## ScAl3C3 (P63/mmc), start: HSE06
G0W0 from HSE06 results
minimum direct G0W0 band gap (HSE06 starting point): 2.65 eV
excess of the smallest direct quasiparticle bandgap over the fundamental one in one-shot GW from HSE06: 1.52 eV

## C$_3$N$_6$Sc$_2$ (R$\bar{3}$c)
DFT (r2SCAN) results
ε$_s$: 11